{"formula": "LaCu₃", "sg": "Pnma, orthorhombic", "xc": "r2SCAN", "lowest bulk plasmon energy [eV]": 11.28}
{"formula": "Ba₂Pd₂In", "sg": "C2/c, monoclinic", "xc": "r2SCAN", "lowest bulk plasmon energy [eV]": 8.62}
{"formula": "Zr₈Sn₄CN₃", "sg": "P-3m1, trigonal", "xc": "r2SCAN", "lowest bulk plasmon energy [eV]": 14.75, "hyperbolic bandwidth [eV]": 0.00}
{"formula": "CuBe2", "sg": "Fd-3m", "xc": "r2SCAN", "lowest bulk plasmon energy [eV]": 18.21}
{"formula": "Cu7Si", "sg": "Fm-3m", "xc": "r2SCAN", "lowest bulk plasmon energy [eV]": 13.92}
{"formula": "Mn₃Co₄Ge", "sg": "I4/mmm, tetragonal", "xc": "r2SCAN", "lowest bulk plasmon energy [eV]": 16.60, "hyperbolic bandwidth [eV]": 0.00}
{"formula": "Rh2B", "sg": "Pnma", "xc": "r2SCAN", "lowest bulk plasmon energy [eV]": 14.66}
{"formula": "Hf₃O", "sg": "R-3c, rhombohedral", "xc": "r2SCAN", "lowest bulk plasmon energy [eV]": 10.38, "hyperbolic bandwidth [eV]": 0.00}
{"formula": "Nb₄Co₄Si₇", "sg": "I4/mmm, tetragonal", "xc": "r2SCAN", "lowest bulk plasmon energy [eV]": 21.00, "hyperbolic bandwidth [eV]": 0.00}
{"formula": "PuNi", "sg": "Cmcm", "xc": "r2SCAN", "lowest bulk plasmon energy [eV]": 12.97}
{"formula": "TbNi₄P₂", "sg": "P4₂/mnm, tetragonal", "xc": "r2SCAN", "lowest bulk plasmon energy [eV]": 18.52}
{"formula": "CuPSe", "sg": "Pnma, orthorhombic", "xc": "r2SCAN", "lowest bulk plasmon energy [eV]": 18.58, "hyperbolic bandwidth [eV]": 0.00}
{"formula": "Zr₃Au₂Al", "sg": "Fd-3m, cubic", "xc": "r2SCAN", "lowest bulk plasmon energy [eV]": 15.11}
{"formula": "YNi₂Ge₂", "sg": "I4/mmm, tetragonal", "xc": "r2SCAN", "lowest bulk plasmon energy [eV]": 16.13, "hyperbolic bandwidth [eV]": 0.00}
{"formula": "Mg6NiCu5", "sg": "Immm", "xc": "r2SCAN", "lowest bulk plasmon energy [eV]": 12.57}
{"formula": "Ag3Sn", "sg": "Imm2", "xc": "r2SCAN", "lowest bulk plasmon energy [eV]": 9.83}
{"formula": "La₄SnTe₃", "sg": "I4/mmm, tetragonal", "xc": "r2SCAN+rVV10", "lowest bulk plasmon energy [eV]": 10.65, "hyperbolic bandwidth [eV]": 0.00}
{"formula": "Pd₅Te₆", "sg": "C2/m, monoclinic", "xc": "r2SCAN", "lowest bulk plasmon energy [eV]": 16.37, "hyperbolic bandwidth [eV]": 0.00}
{"formula": "pentacopper silicide", "sg": "P-62m, hexagonal", "xc": "r2SCAN", "lowest bulk plasmon energy [eV]": 15.98, "hyperbolic bandwidth [eV]": 0.00}
{"formula": "TbRu₃B₂", "sg": "P6/mmm, hexagonal", "xc": "r2SCAN", "lowest bulk plasmon energy [eV]": 16.88, "hyperbolic bandwidth [eV]": 0.00}
{"formula": "Hf₅Sn₄", "sg": "P6₃/mcm, hexagonal", "xc": "r2SCAN", "lowest bulk plasmon energy [eV]": 16.52, "hyperbolic bandwidth [eV]": 0.00}
{"formula": "Sc₄Ru₇Ge₆", "sg": "Im-3m, cubic", "xc": "r2SCAN", "lowest bulk plasmon energy [eV]": 20.22}
{"formula": "Ru3Al2B2", "sg": "Cmmm", "xc": "r2SCAN", "lowest bulk plasmon energy [eV]": 23.90, "hyperbolic bandwidth [eV]": 0.00}
{"formula": "Ni₈Si", "sg": "I4/mmm, tetragonal", "xc": "r2SCAN", "lowest bulk plasmon energy [eV]": 17.24}
{"formula": "NiH", "sg": "Fm-3m", "xc": "r2SCAN", "lowest bulk plasmon energy [eV]": 20.34}
{"formula": "Ti6Rh7Ga16", "sg": "Fm-3m", "xc": "r2SCAN", "lowest bulk plasmon energy [eV]": 17.10}
{"formula": "Cu₁₃Al₃", "sg": "Amm2, orthorhombic", "xc": "r2SCAN", "lowest bulk plasmon energy [eV]": 12.34}
{"formula": "YbPt", "sg": "Pnma, orthorhombic", "xc": "r2SCAN", "lowest bulk plasmon energy [eV]": 11.31, "hyperbolic bandwidth [eV]": 0.00}
{"formula": "Pt₇Sn", "sg": "Fm-3m, cubic", "xc": "r2SCAN", "lowest bulk plasmon energy [eV]": 23.74}
{"formula": "umangite (Cu₃Se₂)", "xc": "r2SCAN", "lowest bulk plasmon energy [eV]": 17.31, "hyperbolic bandwidth [eV]": 0.00}
{"formula": "Ca₂In₃Sn₃", "sg": "Pmmm, orthorhombic", "xc": "r2SCAN", "lowest bulk plasmon energy [eV]": 12.02}
{"formula": "FeCo2Ga4", "sg": "I4/mmm", "xc": "r2SCAN", "lowest bulk plasmon energy [eV]": 16.35, "Q_LSP (−ε′/ε″) at 633 nm": 0.11}